{"compound": "a-InGaZnO4 at a low density of 5.24 g/cm³", "system": "O atom (bonded to 1 In and 2 Ga; 3.35 Å from the defect) at interstitial H (charge -1; as a hydroxyl; nearest metals Ga at 2.5 Å, Ga at 2.7 Å, In at 2.7 Å, Ga at 3.3 Å and Zn at 3.3 Å)", "method": "LAK on r2SCAN geometries", "remark": "such values missed their lab check; a learned potential made the glass; metals trap two of the electrons, and in HSE06 such forms are almost never as stable as charge +1; includes a lasting rearrangement of the glass", "C_Q(¹⁷O) [MHz]": 4.26}
{"compound": "gaseous PdI2", "method": "ωB97M-V//PBE0-D3(BJ)", "energy of the triplet relative to the singlet [kJ mol⁻¹]": 51.6}
{"compound": "gas-phase dissociation GeMe3(OSiMe3) → GeMe2(OSiMe3) + CH3", "method": "B2GP-PLYP-D3(BJ)//ωB97X-D3(BJ)", "remark": "not checked against measurements", "0 K bond dissociation energy [eV]": 3.40}
{"compound": "bare (100) face of TiN", "system": "(benzene)(1,3-cyclohexadiene)ruthenium adsorbed on a full inhibitor layer of acetic acid (bound by AcOH → C2H3O2* + ½ H2; 5.6 per nm²), less one molecule per cell,, 1.78 nm² supercell", "method": "optB88-vdW//r2SCAN+rVV10", "remark": "not checked against measurements; its electronic state is in doubt", "molecular adsorption energy (negative if bound) [eV]": -1.23}